[r2SCAN+U+rVV10] Sr4Mn2NCl9 (space group P-421m): theoretical density = 3.23 g/cm3, decomposition energy ΔE_d (compound minus competing phases) = 43 meV per atom
[r2SCAN+rVV10] Hf2TeO6 (space group I4/mmm): theoretical density = 9.55 g/cm3, decomposition energy ΔE_d (compound minus competing phases) = 192 meV per atom, E_coh per atom = 6.43 eV/atom
[r2SCAN+rVV10] hexagonal LaAgMgSe3 (lanthanum silver magnesium selenide) (space group P63/mmc, hexagonal): theoretical density = 5.56 g/cm3, decomposition energy ΔE_d (compound minus competing phases) = 255 meV per atom, E_coh per atom = 4.15 eV/atom
[r2SCAN+rVV10] triclinic AlCu5O3S (space group P-1, triclinic): theoretical density = 5.92 g/cm3, decomposition energy ΔE_d (compound minus competing phases) = 83 meV per atom, E_coh per atom = 4.70 eV/atom
[r2SCAN] WC (space group I41md): theoretical density = 15.62 g/cm3, E_coh per atom = 7.95 eV/atom, N(E_F) = 0.033 per eV per atom; vs observed: WC (hexagonal, P-6m2): density = 15.8 g/cm³ (X-ray density), cohesive energy = 8.31 eV per atom (atomization energy from thermochemical data at 298 K)
[r2SCAN] orthorhombic Ca2RuO5 (calcium ruthenium oxide) (space group Pna21, orthorhombic): theoretical density = 4.39 g/cm3, decomposition energy ΔE_d (compound minus competing phases) = 64 meV per atom, E_coh per atom = 5.23 eV/atom
[r2SCAN] triclinic Cu5RuO4 (copper ruthenium oxide) (space group P-1, triclinic): theoretical density = 6.90 g/cm3, decomposition energy ΔE_d (compound minus competing phases) = 48 meV per atom, E_coh per atom = 4.33 eV/atom, N(E_F) = 0.21 per eV per atom
[r2SCAN] orthorhombic MnAlO3 (manganese aluminum oxide) (space group Pnma, orthorhombic): theoretical density = 4.44 g/cm3, decomposition energy ΔE_d (compound minus competing phases) = 48 meV per atom, E_coh per atom = 5.71 eV/atom
[r2SCAN+U] triclinic Hf2TiO5 (hafnium titanium oxide) (space group P-1, triclinic): theoretical density = 7.98 g/cm3, decomposition energy ΔE_d (compound minus competing phases) = 101 meV per atom
[r2SCAN+rVV10] monoclinic MoMn3As3 (molybdenum manganese arsenide) (space group Cm, monoclinic): theoretical density = 6.94 g/cm3, decomposition energy ΔE_d (compound minus competing phases) = 28 meV per atom, E_coh per atom = 4.02 eV/atom, N(E_F) = 0.32 per eV per atom
[r2SCAN+rVV10] ThAs (space group Fm-3m): theoretical density = 9.48 g/cm3, decomposition energy ΔE_d (compound minus competing phases) = -220 meV per atom, E_coh per atom = 6.31 eV/atom, N(E_F) = 0.64 per eV per atom
[r2SCAN+rVV10] monoclinic Au2O2F6 (space group C2/m, monoclinic): theoretical density = 6.15 g/cm3, decomposition energy ΔE_d (compound minus competing phases) = 53 meV per atom, E_coh per atom = 2.75 eV/atom
[r2SCAN] orthorhombic NbGe5 (niobium germanide) (space group Pmma, orthorhombic): theoretical density = 6.56 g/cm3, decomposition energy ΔE_d (compound minus competing phases) = 338 meV per atom, E_coh per atom = 4.13 eV/atom, N(E_F) = 0.45 per eV per atom
[r2SCAN] tetragonal Fe3Sr2As2O2 (space group I4/mmm, tetragonal): theoretical density = 5.71 g/cm3, E_coh per atom = 4.61 eV/atom
[r2SCAN] rhombohedral GeSi2N4 (space group R-3, rhombohedral): theoretical density = 3.99 g/cm3, decomposition energy ΔE_d (compound minus competing phases) = -4 meV per atom, E_coh per atom = 5.54 eV/atom
[r2SCAN+U] Lu2MnO4 (space group Cccm): theoretical density = 8.06 g/cm3